Computed values

formula; space group; system; method; remark; result
intermediate local minimum on the potential energy surface of the gas-phase protolysis MoOCl3 + N2H4 → MoO(NH2NH)Cl2 + HCl; -; doublet, whose only reacting bonds are the old H-N and the new Mo-N, off the path; r2SCAN-D4//ωB97X-D3(BJ); not checked against measurements; enthalpy relative to the separated reactants at 298 K -44.6 kJ/mol
GaInO4Zn; P2/m, no. 10; Hf at the In position complexed with a Ga monovacancy (Hf_In–V_Ga), ordered-cation cell, In site, coordination number 6 (O), d_avg = 2.19 Å, M = 1 μB (q = +1), M = 2 μB (q = 0), metastable at q = +1; r2SCAN; "may be a broken-symmetry spin state; one charge is never the lowest (negative U); one charge would lose its carrier to a band; from an extrapolated curve; such values missed their lab check"; "lattice relaxation energy in charge state +1, starting from the relaxed structure of charge state 0 0.31 eV; Huang–Rhys factor on the q = +1 potential energy surface, starting from the q = 0 structure 6.3"
a free-standing (110) film of 10 cation layers cut from rock salt (Fm-3m) AlN; -; 2×2 cell, with 2 H2O taken up on each face per 46 Å² cell; r2SCAN+rVV10; not checked against measurements; "relative energy (bulk P63mc wurtzite plus free H2O at 0 K set to zero) 358.6 meV per cation; energy of the parent crystal relative to bulk wurtzite (P63mc) 289.1 meV per cation"
gaseous MoCl(CO)5; -; name: pentacarbonylchloromolybdenum; binary-encounter-Bethe (BEB) theory on G0W0 levels//ωB97X-D3(BJ); not checked against measurements; "maximum total EI cross section 24.1 Å²; electron energy at the ionization cross section maximum 82 eV"
W diffusion along the Σ13 (510)[001] symmetric tilt grain boundary in bcc Mo; -; -; PBEsol; the same calculation in r2SCAN missed its lab check; E_seg relative to the most stable bulk Mo site (negative = bound) 0.00 eV
Ir(111)-(2×2) with 0.25 ML of O in fcc sites; -; "surface Ir atom (bonded to 9 Ir, and to Cl of the adsorbate; 1.2 Å below the adsorbate-free surface's top heavy atom; one of 3 alike) beside reacted SnCl4 (split into ClSn (on Ir) and 3 × Cl (on Ir)), at a coverage of 0.98/nm²"; r2SCAN+rVV10; other products may be lower; "d_min(Ir–Ir) 2.71 angstrom; largest bonded Ir–Ir distance 2.73 angstrom; interatomic distance of the Ir-Cl bond (substrate to adsorbate) 2.37 angstrom"
bilayer of GaSe-type GaInS2 (S-Ga-In-S from the bottom) on ZrS2 in AbC CaaC stacking; -; anion positions in capital letters, lowest plane first, strained to remove the lattice mismatch; HSE06-D3(BJ) on r2SCAN+rVV10 geometries; "not checked against measurements; sensitive to the layer spacing, which this method didn't relax"; energy relative to AbC AbbA stacking 111.55 meV per unit cell
amorphous indium gallium zinc oxide with an atomic ratio of In:Ga:Zn = 10:1:1; -; "In atom (bonded to 6 O; 3.62 Å from the defect) at interstitial H (charge +1; as a hydroxyl; nearest metals Zn at 2.5 Å, In at 2.8 Å, In at 2.9 Å, In at 3.0 Å and In at 3.0 Å)"; r2SCAN; "such values missed their lab check, which had only other elements; a learned potential made the glass; the structure isn't a minimum in HSE06; includes a lasting rearrangement of the glass"; "¹¹⁵In quadrupole coupling C_Q (eQV_zz/h) 116 MHz; quadrupole asymmetry parameter η 0.74"
amorphous indium gallium zinc oxide with an atomic ratio of In:Ga:Zn = 3:2:1; -; "O atom (bonded to 4 In; 3.63 Å from the defect) at an O vacancy (charge 0; the missing O was bonded to 3 In and 1 Zn; nearest metals In at 1.9 Å, Zn at 1.9 Å, In at 2.1 Å, In at 3.2 Å and Zn at 3.5 Å)"; r2SCAN; "such values missed their lab check; a learned potential made the glass; it may ionize in a larger cell"; "NQCC C_Q for ¹⁷O 2.45 MHz; quadrupole asymmetry parameter η 0.48"
Ru/Si-terminated CsCl-type RuSi(110) precovered with 13.4 O per nm², with SiH3Cl adsorbed; -; slab cell with a surface area of 0.97 nm²; rev-vdW-DF2; "the surface itself rearranges; the layer rearranges into a lower form than its reference; it may split as it lands; the layer has a lower arrangement that the search missed; may include a further rebuilding of the surface"; "Bader charge on the adsorbate (net) 0.03 e; ΔWF on adsorption -0.19 eV; ω_max of the adsorbate (harmonic) 2217 cm^-1"
gaseous BMe2(SiMe3); -; name: dimethyl(trimethylsilyl)borane; CCSD(T)//ωB97X-D3(BJ); "not checked against measurements; more diffuse functions might bind the anion more; the ion is at best metastable"; "adiabatic electron affinity EA_ad -0.02 eV; anion VDE 0.27 eV"
reaction TaI* → Ta* + I* on Al-terminated Al3Ta(110) precovered with 17.2 Al per nm²; -; slab cell with a surface area of 1.4 nm²; r2SCAN+rVV10//rev-vdW-DF2; "the same calculation in rev-vdW-DF2 missed its lab check on clean surfaces' barriers; the surface itself rearranges; an adsorbed state may be short-lived; the barrier may be far too high, as the path may not begin at the reactant's lowest pose; only an estimate, as no saddle converged; the top lies below the separated reactants or products"; "Ea from the adsorbed reactant 0.64 eV; reverse Ea relative to isolated adsorbed products -0.30 eV"